Computed values

monoclinic Zr3Ti2TaN6(010) slab [No. 12], 14.0 Å film by HSE06 → work function φ 2.67 eV
Ca2N, (11-20) film, about 7 Å thick, with Ba for the outermost Ca by rev-vdW-DF2 (remark: doubtful: the pseudopotential, basis or grid may have caused an error) → work function φ 2.10 eV
IrIn3 [Pnma], (110) surface, 13.9 Å film by r2SCAN → work function φ 4.25 eV
RuCuZn2, (110) slab, about 8 Å thick, with Ni for the outermost Cu by r2SCAN → work function φ 4.63 eV
RhPt2Al3, (110) film, about 8 Å thick, with Cu for the outermost Al by HSE06 → work function φ 4.64 eV
rhombohedral Ni3Sn4(10-11) slab [No. 166], 10.5 Å film by HSE06 → work function φ 4.47 eV
cubic Sc6In2N(111) slab [No. 225], 5.1 Å film by HISS → work function φ 4.17 eV
Zr2PdH2, (100) film, about 8 Å thick, with F for the outermost H by r2SCAN → work function φ 3.60 eV
Ba2Au5Ga, (100) slab, about 10 Å thick (on the ordered crystal's own axes), with Cu for the outermost Au by r2SCAN → work function φ 3.49 eV
rhombohedral MgSc2Hf(10-10) slab [No. 166], 5.5 Å film by HSE12 → work function φ 3.46 eV
orthorhombic IrRh3(110) slab [No. 47], 8.8 Å film by PBEsol → work function φ 5.38 eV
tetragonal La3GeN(100) slab [No. 127], 7.0 Å film by r2SCAN-L → work function φ 2.53 eV
Sc2N [R-3m], (11-20) surface, 9.6 Å film by r2SCAN → work function φ 3.19 eV
hexagonal Ti4C2AsP(11-20) slab [No. 187], 6.3 Å film by r2SCAN → work function φ 4.03 eV
rhombohedral ordered W1.5Mo1.5Al(10-10) slab [No. 155], 4.0 Å film by HSE06 → work function φ 4.30 eV
orthorhombic Cr4N(010) slab [No. 43], 9.2 Å film by HSE06 → work function φ 3.71 eV
rhombohedral Au2GeSb(11-20) slab [No. 166], 4.0 Å film by PBEsol (remark: doubtful) → work function φ 4.39 eV
trigonal Fe3Co2Ni(11-20) slab [No. 156], 4.9 Å film by HISS (remark: not the ground state) → work function φ 3.99 eV
Y2Zn2Al, (100) slab, about 10 Å thick (on the ordered crystal's own axes), with La for the outermost Y by HSE06 → work function φ 2.59 eV
hexagonal Y3PdAl3Si2(10-10) slab [No. 189], 11.8 Å film by r2SCAN → work function φ 2.88 eV
Sc5GeTe4 [I4/m], (100) surface, 13.7 Å film by PBEsol → work function φ 3.32 eV
tetragonal U2Fe2Sn(100) slab [No. 127], 7.2 Å film by LDA (remark: doubtful) → work function φ 3.46 eV
Co3Cu, (11-20) slab, about 7 Å thick ({110} on the underlying cubic axes) by BEEF-vdW → work function φ 4.56 eV
tetragonal RuIr2Cu2Al4(100) slab [No. 119], 8.1 Å film by r2SCAN → work function φ 4.04 eV